Q: What does ωB97M-V/SMD//B3LYP-D4 with no outer waters give for [Hf(C$_7$H$_3$NO$_4$)(OH)$_2$(H$_2$O)$_2$](aq) (pentagonal bipyramidal, singlet, ligand bound by 2 carboxyl O and 1 ring N; ligand, in any protonation state: dipicolinate)?
A: The lowest Hf–O(carboxyl) Wiberg bond index is 0.42, the WBI_max for Hf–O(carboxyl) is 0.47, the Wiberg index of the bond between hafnium and the ligand's endocyclic nitrogen is 0.36, the smallest Hf–O(hydroxide) Wiberg bond index (WBI) is 0.79, the largest Hf–hydroxide Wiberg bond order is 0.90 and the lowest Hf–O(H2O) WBI is 0.32.